Simulation summary

aqueous-phase H<sub>2</sub>O<sub>2</sub> oxidation of the Si(OH)<sub>3</sub>-SiH<sub>3</sub> cluster model of Si at its Si-Si bond, 4 further explicit waters, etchant at 1 mol/L, multistep oxidation by r2SCAN-D4/SMD//B3LYP-D4 (remark: this method missed its lab check; in ωB97M-V/SMD it lies below a neighboring minimum, so is no barrier from that side) -> Gibbs free energy of the first transition state (Si-O bond formation and H transfer) relative to the separated reactants at 25 °C 53.8 kJ mol⁻¹
Ge–Ge bond oxidation in GeH<sub>2</sub>F-GeH<sub>3</sub> (a germanium cluster model) by H<sub>2</sub>O<sub>2</sub> in aqueous solution, 3 further explicit waters, etchant at 1 mol/L, multistep oxidation by ωB97M-V/C-PCM//B3LYP-D4 (remark: this method missed its lab check; in ωB97M-V/SMD it lies below a neighboring minimum, so is no barrier from that side) -> Gibbs free energy of the first transition state (Ge-O bond formation and 2 H transfers) relative to the separated reactants at 25 °C 79.1 kJ mol⁻¹
hydrolysis of the Si–F bond in Si(SiH<sub>3</sub>)<sub>3</sub>–F (a cluster model of halogen-etched silicon) in aqueous solution, 6 further explicit waters, in pure water, associative path by r2SCAN-D4/SMD//B3LYP-D4 (remark: this method missed its lab check; no saddle was found, so a constrained structure stands in for it) -> Gibbs free energy of the first transition state (Si-O bond formation) relative to the separated reactants at 25 °C 33.8 kJ mol⁻¹
cleavage of the Ge–Ge bond in the Ge cluster model Ge(GeH<sub>3</sub>)(OH)<sub>2</sub>-GeH<sub>3</sub> by aqueous NH<sub>2</sub>O⁻, 3 further explicit waters, etchant at 1 mol/L, associative path by LC-ωPBE-D3(BJ)/SMD//B3LYP-D4 (remark: this method missed its lab check; no saddle was found, so a constrained structure stands in for it) -> Gibbs free energy of the first transition state (Ge-O bond formation) relative to the separated reactants at 25 °C 19.5 kJ mol⁻¹
Si(GeH<sub>3</sub>)<sub>2</sub>(OH)-SiH<sub>3</sub> + H<sub>2</sub>O<sub>2</sub> reaction in water (Si-Si bond oxidation, SiGe cluster model), 3 further explicit waters, etchant at 1 mol/L, multistep oxidation by ωB97M-V/C-PCM//B3LYP-D4 (remark: this method missed its lab check; in ωB97M-V/SMD it lies below a neighboring minimum, so is no barrier from that side) -> Gibbs free energy of the first transition state (Si-O bond formation and H transfer) relative to the separated reactants at 25 °C 72.1 kJ mol⁻¹
the aqueous oxidation of the Si-Si bond of Si(SiH3)F2-SiH3 (a cluster model of silicon) by H2SO5, 3 further explicit waters, etchant at 1 mol/L, its parts already together, multistep oxidation by LC-ωPBE-D3(BJ)/SMD//B3LYP-D4 (remark: this method missed its lab check; in ωB97M-V/SMD it lies below a neighboring minimum, so is no barrier from that side) -> Gibbs free energy of the first transition state (Si-O bond formation and H transfer) relative to the separated reactants at 25 °C 54.8 kJ mol⁻¹
the aqueous oxidation of the Si-Si bond of SiH2(OH)-SiH(SiH3)2 (a cluster model of silicon) by peracetic acid, 3 further explicit waters, etchant at 1 mol/L, multistep oxidation by r2SCAN-D4/SMD//B3LYP-D4 (remark: this method missed its lab check; in ωB97M-V/SMD it lies below a neighboring minimum, so is no barrier from that side) -> Gibbs free energy of the first transition state (Si-O bond formation and H transfer) relative to the separated reactants at 25 °C 57.0 kJ mol⁻¹, TS2 free energy referenced to the free reactants (H-transfer step, T = 25 °C) 56.1 kJ mol⁻¹
aqueous oxidation of the Si-Si bond of SiH2-SiH2 in the ring SiH2(SiH2)3 (a cluster model of amorphous silicon) by peracetic acid, 3 further explicit waters, etchant at 1 mol/L, multistep oxidation by r2SCAN-D4/SMD//B3LYP-D4 (remark: this method missed its lab check; in ωB97M-V/SMD it lies below a neighboring minimum, so is no barrier from that side) -> Gibbs free energy of the first transition state (Si-O bond formation and 2 H transfers) relative to the separated reactants at 25 °C 58.9 kJ mol⁻¹